First-principles data

Compound, Symmetry, System, Method, Remark, Result
TiSiC2, P3m1, -0.75% biaxial strain in the (0001) plane, MACE-MPA-0+D3(BJ) (machine-learned potential), -, atomic volume 11 Å³/atom
orthorhombic Ag2 Ni1, "Immm, no. 71", keeping the NiCu2 lattice, GGA-PBEsol, -, DOS near E_F (about ±0.2 eV) 0.378 states/eV per atom; Fermi velocity averaged over the Fermi surface 7.115 10⁵ m/s
Al4 S1 Se2 Te1, -, 2D sheet, PBE+D4, doubtful, E_vac − E_VBM 5.3 eV
Na6ZnSn2, C2/m, -, GGA-PBE, -, ΔH_f -0.2 eV/atom